* α-quartz SiO2 (P3221), Ga on Si's site next to interstitial Cu, charge -1, spin 1/2, about C1 symmetry, nucleus: Cu with 2 O at 1.96 to 2.29 Å and 1 Si at 2.34 Å, part of the defect and with the most spin: HSE06 (remark: transition-metal guests' couplings missed their lab check; this charge is never the stable one) A$_{iso}$(⁶³Cu) 3138 MHz, anisotropic part (A∥ − A$_{iso}$)/2 of the ⁶³Cu hyperfine interaction 42.0 MHz
* m-HfO$_{2}$, magnesium–copper complex ($\mathrm{Mg_{Hf}}$–$\mathrm{Cu_{i}}$), charge +2, spin 1/2, about C1 symmetry, nucleus: Cu with 4 O at 1.81 to 1.84 Å, 1 Mg at 2.49 Å and 1 Hf at 2.65 Å, part of the defect, 3.57 Å from the atom with the most spin: r²SCAN on HSE06 geometries (remark: transition-metal guests' couplings missed their lab check) A$_{iso}$(⁶³Cu) -10.7 MHz, anisotropic part (A∥ − A$_{iso}$)/2 of the ⁶³Cu hyperfine interaction 1.02 MHz
* diamond cubic Si, germanium–copper complex ($\mathrm{Ge_{Si}}$–$\mathrm{Cu_{i}}$), charge 0, spin 1/2, about C2v symmetry, nucleus: Cu with 9 Si at 2.42 to 2.76 Å and 1 Ge at 2.79 Å, part of the defect and with the most spin: HSE06 (remark: transition-metal guests' couplings missed their lab check; probably depends on the cell's size) A$_{iso}$(⁶³Cu) 1417 MHz, anisotropic part (A∥ − A$_{iso}$)/2 of the ⁶³Cu hyperfine interaction -0.33 MHz